DFT results

hydroxylated α-Al2O3(0001), with 5.1 terminal OH and 5.1 bridging OH per nm² by r2SCAN ΔSCF on r2SCAN+rVV10 geometries => core-level O 1s binding energy (interior line, about 6 Å deep, from the vacuum level, calibrated to one measured line) 536.52 eV
CH₃C(O)CHCCH₂* → CH₃CO* + CH₂CCH* step on the Si-terminated IrSi(011) surface, indexed with b < a < c by optB88-vdW//rev-vdW-DF2 (remark: not checked against measurements) => reaction energy (each species adsorbed separately) 0.52 eV
F-loss channel forming SeH⁻ in DEA to gaseous SeHF by ωB97M-V//ωB97X-D3(BJ) (remark: not checked against measurements) => thermochemical threshold energy at 0 K 1.19 eV
the gas-phase dissociative ionization e⁻ + SiEt(OMe)2 → SiEt(OMe)⁺ + OCH3 + 2 e⁻ by r2SCAN-D4//ωB97X-D3(BJ) (remark: not checked against measurements) => thermochemical threshold energy at 0 K 10.90 eV
*CHCHCHC → *CCHCHC + *H over Rh(111) by harmonic transition-state theory on optB88-vdW//rev-vdW-DF2 (remark: the same calculation in rev-vdW-DF2 missed its lab check on barriers) => log10 of the forward rate constant in s⁻¹ (200 °C) 10.2, log10 of the forward rate constant in s⁻¹ (300 °C) 10.7, log10 of the forward rate constant in s⁻¹ (400 °C) 11.1, log10 of the backward rate constant in s⁻¹ (300 °C, per site at unit coverages) 8.1
amorphous Si₄₀O₄₀N₁₈C₁₀H₁₄ cell representing SiOCN with 11 at.% H, one He atom, at one cell's bottleneck, in a ring of 9 Si, 6 N and 3 O atoms, centred 1.66 Å from the nearest atom of the undisturbed glass, closest contact He to H 1.85 Å by r2SCAN on r2SCAN+rVV10 geometries (remark: not checked against measurements; the glass is a bond-switching model) => barrier to permeation (highest point of the easiest path through the glass, relative to the free gas) 0.26 eV, barrier to diffusion (highest point of the easiest path through the glass, relative to the lowest site) 0.26 eV
low-density a-InGaZnO₄ model with ρ = 5.24 g·cm⁻³, In atom (bonded to 6 O; 3.58 Å from the defect) at an O vacancy holding one H (charge +1; as H on metal; the missing O was bonded to 2 In and 1 Ga; nearest metals In at 2.0 Å, Ga at 2.0 Å, In at 2.1 Å, Ga at 3.0 Å and In at 3.5 Å) by r²SCAN (remark: not checked against measurements; a learned potential made the glass; without the cell's charged background, about 0.2 eV higher per unit of positive charge; with the core hole its sign may differ) => initial-state In 1s binding-energy shift (relative to its element's mean in the defect-free film) 0.12 eV, initial-state In 1s binding-energy shift (relative to the same atom without the defect) 0.09 eV
α-cristobalite SiO₂(101) with single silanols (one OH per surface Si) at 4.9 per nm², reaction O-HfCl3* + OH → O-HfCl2(OH)* + Cl (ligand's substitution by a radical; following O-H* + HfCl4 → O-HfCl3* + HCl; the grafted Hf is bonded to one O and one OH of the surface), 1.63 nm² cell by RPBE//r2SCAN+rVV10 (remark: not checked against measurements; a lower path may exist; an electron probably moves on adsorption; the saddle may be that of another motion; the surface has already gained unpaired spins) => activation barrier (from the adsorbed state) 0.55 eV, overall barrier (largest rise from any state to a later one, desorption included) 0.59 eV